| compound | system | method | remark | E_c,int from the path's maximum slope, forward direction [MV/cm] | theoretical intrinsic coercivity from the steepest slope of the polarization-reversal path, backward [MV/cm] |
|---|---|---|---|---|---|
| Ta-substituted orthorhombic Pca2_1 ZrO2 (Ta on 12.5% of cation sites) compensated by vacancies on 3.12% of cation sites | fully relaxed, one Zr27Ta4O64 SQS, uniform shift-across (SA) switching path through Pbcm, O passing through the cation planes | DFT-PBEsol | the same calculation in r2SCAN+rVV10 missed its lab check; real films switch at far lower fields | 16.0 | 16.6 |
| polar orthorhombic (Pca21) HfO2 with Al on 6.25% of the cation sites, Si on 3.12% of the cation sites and compensating vacancies on 1.56% of the O sites | stress-free, one quasi-random Hf29Al2SiO63 cell, uniform polarization reversal with oxygen crossing the cation planes, through Pbcm | DFT (LDA) | the same calculation in r2SCAN+rVV10 missed its lab check; real films switch at far lower fields | 22.5 | 16.0 |
| polar orthorhombic (Pca21) Hf0.5Zr0.5O2 with Gd on 6.25% of the cation sites and Ta on 6.25% of the cation sites | fully relaxed, one Hf14Zr14Gd2Ta2O64 SQS, uniform shift-across (SA) switching path through Pbcm, O passing through the cation planes | DFT-PBEsol | the same calculation in r2SCAN+rVV10 missed its lab check; real films switch at far lower fields | 16.7 | 16.6 |
| polar orthorhombic ZrO2 containing Si on 3.12% of cation sites and uncompensated V_O on 3.12% of O sites | zero external stress, one special quasi-random Zr31SiO62 cell, domain-wall-free switching with interchange of the spacer and polar layers | r2SCAN+rVV10 | this method missed its lab check; real films switch at far lower fields | 9.8 | 5.9 |
| polar Pca2₁ HfO2 containing Mn on 3.12% of cation sites together with compensating O-site vacancies on 1.56% of O sites | zero external stress, one special quasi-random Hf31MnO63 cell, domain-wall-free switching with interchange of the spacer and polar layers | DFT (LDA) | the same calculation in r2SCAN+rVV10 missed its lab check; another path to the same state is lower; real films switch at far lower fields | 22.5 | 20.6 |
| wurtzite AlN with 33.3% Sc on the cation sublattice | (0001) epitaxial film, biaxial strain of -1%, alloy modelled by one Al32Sc16N48 SQS, spatially uniform P reversal passing through hexagonal BN-like layers | r2SCAN+rVV10 | this method missed its lab check; real films switch at far lower fields | 26.8 | 26.7 |
| polar orthorhombic (Pca21) Hf0.5Zr0.5O2 with Y on 3.12% of the cation sites and Ta on 3.12% of the cation sites | fully relaxed, one Hf15Zr15YTaO64 SQS, uniform shift-across (SA) switching path through Pbcm, O passing through the cation planes | r2SCAN+rVV10 | this method missed its lab check; real films switch at far lower fields | 15.9 | 16.1 |
| wurtzite AlN with 33.3% In on the cation sublattice | (0001) epitaxial film, biaxial strain of +2%, alloy modelled by one Al32In16N48 SQS, spatially uniform P reversal passing through hexagonal BN-like layers | DFT (LDA) | the same calculation in r2SCAN+rVV10 missed its lab check; real films switch at far lower fields | 31.2 | 31.6 |
| wurtzite AlN with Zr on 6.25% of the cation sites and compensating vacancies on 2.08% of the cation sites | stress-free, one quasi-random Al44Zr3N48 cell, uniform polarization reversal through the layered hexagonal structure | DFT-PBEsol | the same calculation in r2SCAN+rVV10 missed its lab check; real films switch at far lower fields | 19.9 | 20.0 |
| wurtzite-type AlN with indium on 25% of the cation sites, segregated to every second (0001) plane | stress: 0, cell: Al36In12N48, polarization switching: homogeneous, path: via layered hexagonal | DFT-PBEsol | the same calculation in r2SCAN+rVV10 missed its lab check; real films switch at far lower fields | 37.5 | 37.5 |
| polar Pca2₁ Hf0.5Zr0.5O2 containing Ca on 3.12% of cation sites together with compensating O-site vacancies on 1.56% of O sites | (001) film, -1% biaxial strain, Zr16Hf15CaO63 SQS cell, homogeneous polarization switching via the tetragonal phase | DFT (LDA) | the same calculation in r2SCAN+rVV10 missed its lab check; real films switch at far lower fields | 9.7 | 7.9 |
| polar o-ZrO2 with 6.25% of the cations replaced by Ge | uniform cation-plane-crossing switching path through Pbcm (oxygen crosses), (111) film, ε_biax = -2%, one quasirandom Zr30Ge2O64 cell | DFT-PBEsol | the same calculation in r2SCAN+rVV10 missed its lab check; real films switch at far lower fields | 14.6 | 15.2 |